DFT results

non-crystalline In–Ga–Zn oxide with [In]:[Ga]:[Zn] = 1:1:2, O atom (of a hydroxyl; neighbours Zn at 1.95 Å (which has 4 O), Ga at 2.04 Å (5 O), In at 2.62 Å (4 O); H at 0.981 Å; 0.98 Å from the defect) at interstitial H (charge -1; as a hydroxyl; nearest metals Zn at 2.4 Å, Ga at 2.6 Å, Ga at 2.7 Å, Zn at 3.0 Å and Ga at 3.0 Å) / LAK on r2SCAN geometries (remark: such values missed their lab check; a learned potential made the glass; metals trap two of the electrons, and in HSE06 such forms are almost never as stable as charge +1) / ¹⁷O quadrupole coupling constant (C_Q) -6.24 MHz / quadrupolar asymmetry 0.68